First-principles data

1. HfF₄ + HN(CH₃)₂ → Hf(N(CH₃)₂)F₃ + HF (protonolysis, gas phase): ωB97M-V//ωB97X-D3(BJ) (remark: this method missed its lab check on transition metals' reaction enthalpies) molar reaction enthalpy ΔrH at T = 298 K 103.2 kJ/mol, Gibbs free energy of the products relative to the reactants at 100 °C and 1 bar 104.8 kJ/mol, Gibbs free energy of the products relative to the reactants at 200 °C and 1 bar 105.7 kJ/mol, Gibbs free energy of the products relative to the reactants at 300 °C and 1 bar 106.5 kJ/mol, Gibbs free energy of the products relative to the reactants at 400 °C and 1 bar 107.3 kJ/mol
2. gas-phase formation of Mo(SiCl₃)I₃ and HI from MoI₄ and SiHCl₃ by silylation: ωB97M-V//ωB97X-D3(BJ) (remark: not checked against measurements) molar reaction enthalpy ΔrH at T = 298 K 79.1 kJ/mol, Gibbs free energy of the products relative to the reactants at 100 °C and 1 bar 85.7 kJ/mol, Gibbs free energy of the products relative to the reactants at 200 °C and 1 bar 88.0 kJ/mol, Gibbs free energy of the products relative to the reactants at 300 °C and 1 bar 90.3 kJ/mol, Gibbs free energy of the products relative to the reactants at 400 °C and 1 bar 92.6 kJ/mol
3. gas-phase OA reaction Ir(hfac)(CO)₂ + CH₄ ⟶ IrH(hfac)(CH₃)(CO)₂, hfac: hexafluoroacetylacetonate: ωB97M-V//ωB97X-D3(BJ) (remark: this method missed its lab check on transition metals' reaction enthalpies) molar reaction enthalpy ΔrH at T = 298 K 39.7 kJ/mol, Gibbs free energy of the products relative to the reactants at 100 °C and 1 bar 90.3 kJ/mol, Gibbs free energy of the products relative to the reactants at 200 °C and 1 bar 104.1 kJ/mol, Gibbs free energy of the products relative to the reactants at 300 °C and 1 bar 117.7 kJ/mol, Gibbs free energy of the products relative to the reactants at 400 °C and 1 bar 131.1 kJ/mol
4. gas-phase conversion of Ga(CH₃O)F₂ to Ga(CH₃O)₂F via protonolysis by CH₃OH with release of HF: r2SCAN-D4//ωB97X-D3(BJ) molar reaction enthalpy ΔrH at T = 298 K 24.7 kJ/mol
5. gas-phase conversion of SiBr₂I₂ to SiBrI₃ via protonolysis by HI with release of HBr: r2SCAN-D4//ωB97X-D3(BJ) molar reaction enthalpy ΔrH at T = 298 K 10.4 kJ/mol
6. gas-phase ligand exchange Al(CH3)2Cl + Al(N(CH3)2)3 → Al(N(CH3)2)(CH3)2 + Al(N(CH3)2)2Cl: PBE0-D3(BJ)//ωB97X-D3(BJ) (remark: not checked against measurements) molar reaction enthalpy ΔrH at T = 298 K -7.6 kJ/mol
7. gas-phase conversion of RuOF₄ to RuO(HCOO)F₃ via protonolysis by HCOOH with release of HF: PW6B95-D3(BJ)//ωB97X-D3(BJ) (remark: the same calculation in ωB97M-V missed its lab check on transition metals' reaction enthalpies) molar reaction enthalpy ΔrH at T = 298 K -20.4 kJ/mol
8. the gas-phase ligand exchange WO(CH3)3F + Al(CH3)3 → WO(CH3)4 + Al(CH3)2F: r2SCAN-D4//ωB97X-D3(BJ) (remark: not checked against measurements) molar reaction enthalpy ΔrH at T = 298 K 10.6 kJ/mol
9. ligand redistribution SiH₃F(g) + BH₃(g) → SiH₄(g) + BH₂F(g): PW6B95-D3(BJ)//ωB97X-D3(BJ) (remark: not checked against measurements) molar reaction enthalpy ΔrH at T = 298 K -30.4 kJ/mol
10. the gas-phase ligand exchange Rh(Me-amd)(CO)2 + GeH4 → RhH(CO)2 + GeH3N(C(CH3)(NCH3))(CH3), Me-amd: N,N'-dimethylacetamidinate: r2SCAN-D4//ωB97X-D3(BJ) (remark: not checked against measurements) molar reaction enthalpy ΔrH at T = 298 K 143.1 kJ/mol
11. ligand redistribution NiCl₂(g) + GeH₄(g) → NiHCl(g) + GeH₃Cl(g): r2SCAN-D4//ωB97X-D3(BJ) (remark: not checked against measurements) molar reaction enthalpy ΔrH at T = 298 K 93.7 kJ/mol
12. protolytic ligand exchange Al(CH₃CH(CH₃)O)(CH₃)Cl + HCl → Al(CH₃CH(CH₃)O)Cl₂ + CH₄ in the gas phase: PW6B95-D3(BJ)//ωB97X-D3(BJ) molar reaction enthalpy ΔrH at T = 298 K -145.8 kJ/mol
13. the gas-phase ligand exchange Mo(N(CH3)2)4 + Si2H6 → MoH(N(CH3)2)3 + CH3N(CH3)SiH2SiH3: PBE0-D3(BJ)//ωB97X-D3(BJ) (remark: not checked against measurements) molar reaction enthalpy ΔrH at T = 298 K 36.4 kJ/mol
14. gas-phase conversion of BBr₂F to BBrF₂ via protonolysis by HF with release of HBr: ωB97M-V//ωB97X-D3(BJ) molar reaction enthalpy ΔrH at T = 298 K -78.6 kJ/mol, Gibbs free energy of the products relative to the reactants at 100 °C and 1 bar -79.3 kJ/mol, Gibbs free energy of the products relative to the reactants at 200 °C and 1 bar -79.4 kJ/mol, Gibbs free energy of the products relative to the reactants at 300 °C and 1 bar -79.3 kJ/mol, Gibbs free energy of the products relative to the reactants at 400 °C and 1 bar -79.3 kJ/mol
15. insertion channel of the gas-phase GeH₂ + SiH₂Cl₂ reaction leading to GeH₂ClSiH₂Cl: r2SCAN-D4//ωB97X-D3(BJ) molar reaction enthalpy ΔrH at T = 298 K -161.7 kJ/mol
16. ligand redistribution WH(CH₃)₅(g) + BH₃(g) → WH₂(CH₃)₄(g) + BH₂CH₃(g): PBE0-D3(BJ)//ωB97X-D3(BJ) (remark: not checked against measurements) molar reaction enthalpy ΔrH at T = 298 K -69.8 kJ/mol